Crystal  Case  Functional  Remark  Result
C-doped SiGe (F-43m, 7.3×10²⁰ cm⁻³, 3.12% of Ge sites substituted)  periodically doped ordered alloy, neutral impurities, r2SCAN cell parameters from before doping, excluding SOC  r²SCAN  not checked against measurements  ΔE_VBM (doped minus undoped, host cores aligned) -0.016 eV; spectral weight PKm(k) of the valence band edge state 96 %; proportion of the VBM wavefunction residing on C 1.2 %; CBM energy of the doped crystal relative to the pristine CBM, after alignment at the host cores -0.043 eV; Bloch character retained by the conduction band edge 88 %; C contribution to the conduction band minimum 1.8 %
the aqueous cleavage of the Si-F bond of Si(SiH3)3-F (a cluster model of silicon after a halogen's etch) by OH⁻  2 further explicit waters, etchant at 1 mol/L, associative path  ωB97M-V/SMD//B3LYP-D4  this method missed its lab check; the change with temperature is unreliable; rough, as its top isn't a saddle  Gibbs free energy barrier at 80 °C (largest rise from the reactants or any preceding minimum) 42.0 kJ/mol; common logarithm of the transition-state theory (TST) rate per bond per second in 1 molar etchant at 80 °C 6.7